Calculated properties

When the gas-phase reaction Rh(allyl)(C2H4)2 + NH3 → Rh(NH2)(C2H4)2 + propene is calculated with ωB97M-V//PBE0-D3(BJ) (remark: not checked against measurements; the saddle lies below the separated products; the barrier from the reactants' complex may be much higher), the enthalpy of activation at 298 K (one step, relative to separated reactants) is 94.1 kJ mol⁻¹, the ΔG^‡ at 298 K, 1 bar for one step, referenced to isolated reactants is 141 kJ mol⁻¹, the ΔG^‡ at 500 K, 1 bar for one step, referenced to isolated reactants is 174 kJ mol⁻¹ and the ΔG^‡ at 700 K, 1 bar for one step, referenced to isolated reactants is 206 kJ mol⁻¹.
When the product complex of the gas-phase ligand exchange Nb(CH3O)5 + Si2H6 → NbH(CH3O)4 + CH3OSiH2SiH3 (singlet) is calculated with ωB97M-V//ωB97X-D3(BJ) (remark: not checked against measurements), the H$_{rel}$ (298 K, separated reactants as zero) is -16.5 kJ mol⁻¹.
We ran r2SCAN+rVV10//rev-vdW-DF2 on CH$_{3}$C(C)NH_ads on rhodium (111) (remark: the same calculation in rev-vdW-DF2 missed its lab check; the slab's lower magnetic state isn't used) and found that its ΔE$_{form}$ with CH$_{4}$, NH$_{3}$ and H$_{2}$ gases as the energy reference is 2.99 eV.
When missing O atom with 2 F atoms added, near the boundary of amorphous Al$_{2}$O$_{3}$ on amorphous InGaZnO$_{4}$ (1.2 Å into the amorphous Al2O3 from interface 1) is calculated with r²SCAN (remark: one site in one model; includes a wider rearrangement of the stack; not checked against measurements), the binding energy of 2 F relative to free atoms (positive = bound), in charge state 0 before and after is 9.68 eV.
We ran GGA-PBEsol on rutile TiO$_{2}$ with 1 Ti replaced by Al and 1 interstitial lithium in a supercell of 16 formula units (lowest arrangement found, stress-free, space group Cm, the ideal rutile cell's axes a ≤ b) (remark: not checked against measurements; the rutile cell can't hold a distortion that may lower it) and found that its unit cell parameter a is 4.584 Å, its unit-cell dimension b is 4.644 Å, its cell parameter along the c axis is 2.928 Å, its formula-unit volume is 31.17 Å^3 and its maximum deviation from 90° of the angles between lattice vectors is 0.4 degrees.
When iridium monosilicide in #62 (0.2 at.% excess Ir) is calculated with r2SCAN + transition-state theory with r2SCAN vibrations (remark: this method missed its lab check on diffusion in compounds; the perfect crystal would probably distort at 0 K; a lower path may exist; the crystal distorts easily, so it may depend on the cell; may not be converged with the cell's size), the activation energy for net-transport (non-tracer) diffusion of whole formula units along the c axis at 300 °C is 2.48 eV, the log10 of the mass-transport (not tracer) diffusion coefficient of whole formula units in cm²/s at 100 °C along the c axis is -39.0, the log10 of the mass-transport (not tracer) diffusion coefficient of whole formula units in cm²/s at 300 °C along the c axis is -27.3, the log10 of the mass-transport (not tracer) diffusion coefficient of whole formula units in cm²/s at 400 °C along the c axis is -24.1, the D$_{0}$,c(formula unit), net transport, not tracer is 3e-06 cm²/s and the c-axis activation volume for net diffusive transport of whole formula units (not tracer diffusion) is 0.78 atomic volumes.
When an O atom (bonded to 2 In, 1 Ga and 1 Zn; 3.96 Å from the defect) at interstitial H (charge +1; as a hydroxyl; nearest metals Zn at 2.4 Å, In at 2.5 Å, In at 2.7 Å, In at 2.7 Å and Zn at 3.6 Å) in low-density non-crystalline InGaZnO$_{4}$ (mass density 5.24 g/cm³) is calculated with LAK on r2SCAN geometries (remark: such values missed their lab check; a learned potential made the glass), the ¹⁷O QCC (C_Q) is 2.29 MHz.
We ran transition-state theory on RPBE//r2SCAN+rVV10 on the reaction NH2* + H* → NH* + H2(g) (elimination from an adsorbed fragment; the group's H leaves with the other site's H) at two neighbouring top atoms (Al-NH2 and Al-H) on AlN(0001) surface with spectator H adatoms away from the reaction site (H on three top atoms in four, 1.00 nm² cell) (remark: not checked against measurements; the surface rearranged as it relaxed) and found that its log10 k (k in s⁻¹) at 1100 °C is 8.4, its log10 k (k in s⁻¹) at 1350 °C is 9.2 and its log10 k (k in s⁻¹) at 1600 °C is 9.7.